DFT results

Formula, Symmetry, Case, Method, Remark, Result, experiment
CuZnHgBSe4, C2, -, r2SCAN meta-GGA, doubtful: the cell and its end members may not have kept one structure, energy of mixing from CuHg2BSe4 and CuZn2BSe4 in the I-4 structure -11.67 meV/atom, -
RhGa4, #114, -, SCAN, doubtful: it includes the strain energy of another functional's geometry, formation energy -0.34 eV per atom, -
Cd4Zn3Te7, #44, "neutral Zn monovacancy (V(Zn)) (site 3 of 3), 28-atom cell, from the pure elements", r2SCAN meta-GGA, -, formation energy 2.74 eV, -
Ti2Ir2Co2ZnAl, P-4m2, "neutral Al-on-Ti antisite (site 1 of 2), 32-atom cell, from the pure elements", optPBE-vdW, doubtful: it includes the strain energy of another functional's geometry, formation energy 0.19 eV, -
Nb2WRuO8, #65, -, PET-OMat-S (machine-learned potential), -, lowest optical phonon at the zone centre (negative if imaginary) 122.2 cm⁻¹, -
Hf6PtIn2, #189, "neutral In antisite on the Hf site (In(Hf)) (14-fold site), 27-atom cell", r2SCAN meta-GGA, -, largest shift of a host atom 0.073 Å, -
NiAs-type ScTe, -, "Mg substitutional on Sc (Mg(Sc)), 12.5% Mg", r2SCAN meta-GGA, -, lattice constant a 4.220 Å; lattice constant c 6.743 Å; mean distance from the doped site to its 6 nearest neighbours 2.953 Å; change in volume per atom 0.761 %, -
HgZn5Se3Te3, Cm, "neutral Se vacancy (next to 2 Hg and 2 Zn), 36-atom cell", HSE06 hybrid DFT, -, calculated widest gap near the Fermi level 1.651 eV; calculated gap between filled and empty levels 1.651 eV, -
Fr2Ni3S4, #69, "(110) surface, 5.1 Å film", HSE06 hybrid DFT, -, calculated band gap 0.71 eV, -
MnNi6Zn, #123, "Al substitutional on Zn (Al(Zn)), 1 in 4", DFT (PBEsol), -, lattice constant a 4.967 Å; lattice constant c 3.501 Å; mean distance from the doped site to its 12 nearest neighbours 2.484 Å; change in volume per atom 0.027 %, -
Mg2In5Bi, #55, "neutral Mg monovacancy (V(Mg)), 32-atom cell, from the pure elements", DFT-LDA, doubtful: it includes the strain energy of another functional's geometry, formation energy 0.55 eV, -
Ca2Pd2Cu, #12, "Pt substitutional on Pd (Pt(Pd)), 1 in 12", r2SCAN meta-GGA, -, lattice constant a 7.050 Å; lattice constant b 8.557 Å; lattice constant c 4.272 Å; mean distance from the doped site to its 10 nearest neighbours 2.877 Å; change in volume per atom -0.091 %, -
Cu2CdSiS4, #31, "Ge substitutional on Cd (Ge(Cd)), 1 in 4", HISS, -, calculated widest gap near the Fermi level 2.881 eV; calculated gap between filled and empty levels 2.881 eV, "undoped Cu2CdSiS4 (wurtz-stannite, Pmn21): band gap = 2.45 eV (300 K, indirect)"
Sc4TiAs5, I4/m, "(110) surface, 11.9 Å film", r2SCAN meta-GGA, -, work function 3.78 eV, -
SrNb5O8, #83, "Ta substitutional on Nb (Ta(Nb)) (4-fold site), 1 in 10", MS1, doubtful: it includes the strain energy of another functional's geometry, substitution energy 0.04 eV, -
MgPt4PdSb, #123, "neutral Pd antisite on the Sb site (Pd(Sb)), 28-atom cell, from the pure elements", HSE06 hybrid DFT, doubtful: it includes the strain energy of another functional's geometry, formation energy 3.34 eV, -
Hf2Ru, P4/mmm, "(110) surface, 9.1 Å film", vdW-DF-cx, doubtful: it includes the strain energy of another functional's geometry, surface energy 2.24 J/m², -
B2NP, #26, "(110) surface, 5.0 Å film", DFT (PBEsol), -, surface energy 0.14 J/m², -
BaGe2P2, #105, -, HSEsol, -, calculated widest gap near the Fermi level 1.143 eV; calculated gap between filled and empty levels 1.143 eV, -
La2Cd2PSbO2, #99, "S substitutional on O (S(O)), 1 in 8", r²SCAN+D3(BJ)-ATM, -, substitution energy 3.54 eV, -
BaLa2Co, P-3m1, -, r²SCAN+rVV10, -, formation energy 0.06 eV per atom, -
Ti3Pd2Al2, #166, "neutral Pd antisite on the Ti site (Pd(Ti)) (next to 6 Al, 4 Pd and 4 Ti), 28-atom cell", HSE06 hybrid DFT, -, density of states within about 0.4 eV of the Fermi level 0.340 states/eV per atom; spin polarisation near the Fermi level 15.02 %; net spin moment of the cell 13.3 μB; largest spin moment on one atom 1.265 μB, -
Ta3Te2, #139, "2D sheet, 2 layers", HSE06+D3(BJ), -, calculated band gap 0.00 eV, -
GaS, #12, "2D sheet, 1 layer", HSE06+D3(BJ), -, calculated smallest direct gap 3.382 eV; hole mass (harmonic mean over directions) 1.162 m_e, "bulk GaS (phase not stated): smallest direct gap = 3.05 eV (single crystal, 77 K)"